First-principles data

We ran DFT (PBEsol) on cubic GaIrRuCr(110) surface (No. 216) (10.5 Å thick film) (remark: not the ground state) and found that its net magnetization is 0.5 μ_B/atom.